Computed values

At the r2SCAN+DMFT at 600 K with a fixed double counting, paramagnetic level, LaYFe2Si2 (P4/nmm) (double counting: fixed, bands: r2scan, kelvin: 600) shows a DMFT bandgap Eg in the PM phase of 0.0 eV, a DMFT mass enhancement of 1.40, a Sommerfeld parameter γ per f.u. in dynamical mean-field theory (DMFT) of 23.1 mJ/(mol K²), a max. long-lived local moment mz (DMFT, PM phase) of 0.50 Bohr magnetons and a largest equal-time local moment ⟨m_z²⟩^(1/2) from dynamical mean-field theory (DMFT) of 1.79 Bohr magnetons.
According to PBEsol+DMFT at 600 K with a fixed double counting, paramagnetic, ZrTiCr2Ge2 (P4/nmm) has a DMFT bandgap Eg in the PM phase of 0.0 eV, a DMFT mass enhancement of 2.32, a Sommerfeld parameter γ per f.u. in dynamical mean-field theory (DMFT) of 41.7 mJ/(mol K²), a DMFT instantaneous local magnetic moment of 2.52 Bohr magnetons and a local magnetic moment at long times in dynamical mean-field theory of 1.47 Bohr magnetons.